First-principles data

| Crystal | Symmetry | Case | Functional | Remark | Formation energy E_f [eV] |
|---|---|---|---|---|---|
| HfTaSe4 | P-3m1 | neutral Hf-on-Ta antisite, 24-atom cell, from the pure elements | r2SCAN+D3(BJ) | doubtful | -1.9 |
| NbSi2 | P3212 | neutral Si vacancy, 27-atom cell, Si-rich | PBE | - | 2.6 |
| Heusler LiPd2Ge | Fm-3m | neutral Ge vacancy, 32-atom cell, from the pure elements | LDA | doubtful: it includes the strain energy of another functional's geometry | 2.7 |
| monoclinic ordered In0.25Ga0.25Al0.5N | Pm, #6 | neutral Al vacancy defect (site 2 of 2), pure-element reservoirs, 32-atom supercell | PBEsol | - | 9.1 |
| diamond cubic Si | Fd-3m | neutral Cu interstitial, 54-atom cell, from the pure elements | r2SCAN | - | 1.7 |
| rhombohedral ordered Ge0.375Si0.625 | R3m, #160 | neutral Ge vacancy defect (site 1 of 3), 32-atom supercell, Si-rich conditions | PET-OMat-S (machine-learned potential) | - | 3.5 |
| trigonal In3P2As | P3m1, #156 | neutral As vacancy defect, pure-element reservoirs, 24-atom supercell | PBEsol | doubtful | 2.3 |
| trigonal Ga2NP | P3m1, #156 | neutral Ga vacancy defect (next to 4 N), pure-element reservoirs, 32-atom supercell | LDA | doubtful: it includes the strain energy of another functional's geometry | 4.9 |